Computed values

| formula | space group | case | functional | density of states within about 0.4 eV of the Fermi level [states/eV per atom] |
|---|---|---|---|---|
| SrPtSn | P2₁3 | on the lattice of SrPtGe | DFT (PBEsol) | 0.372 |